Calculations on GaPt2 (P6_3/mmc, No. 194) with HSE yield a lowest zone-center optical phonon frequency (negative if imaginary) of 18.44 cm-1.

With RPA@r2SCAN, we obtain for NiZnN (P4/mmm, No. 123) (remark: doubtful: it includes the strain energy of another functional's geometry) a formation enthalpy of 0.22 eV atom⁻¹.

With PET-OMAD-S (machine-learned potential), we obtain for Ti5Ta4 (I4/mmm, No. 139) an atomic volume of 16.9 Å³ per atom.

Calculations on ZrCo3Ge2Si2 (Pm) with GGA-PBEsol yield an atomic volume of 13.4 Å³ per atom.

With revTPSS, we obtain for Hf2LaNaO6 (P4/mmm, No. 123) a calculated band-gap energy of 3.70 eV.

With GGA-PBEsol, we obtain for Ru3MnHf2 (R-3m, No. 166) a formation enthalpy of -0.38 eV atom⁻¹.

With r2SCAN+D3(BJ), we obtain for Bi6S2Te7 (C2/m, No. 12) a reciprocal of the direction-averaged inverse hole effective mass of 0.269 m_e.

With r2SCAN+D3(BJ), we obtain for VNbMo2Se8 (Pmm2, No. 25) a calculated band-gap energy of 0.00 eV.